Compound; Case; Functional; Remark; Arrhenius activation energy of the reaction from the adsorbed state at 250 °C [eV]; log10 of the pre-exponential factor for the reaction from the adsorbed state in s⁻¹ at 250 °C; log10(k/s⁻¹) from the adsorbed state at 250 °C; log10 of the reverse rate constant in s⁻¹ at 250 °C; log10 of the forward turnover frequency in s⁻¹ at 250 °C, neglecting the reverse reaction
a-SiO2 (4.1 OH/nm²); "reaction PH2(tBu) → C4H10P* + H* (by P-H scission, with the H going to the surface's O, opening one of the surface's Si-O bonds; PH2(tBu) = (tert-butyl)phosphine), 1.45 nm² supercell, gas pressure 10 Pa"; transition-state theory on r2SCAN+rVV10; "this method missed its lab check on sticking probabilities; a lower path may exist; one patch of a glass that a learned potential made; the slab has a lower form; with estimated vibrations"; 2.48; 11.2; -12.7; 1.5; -18.0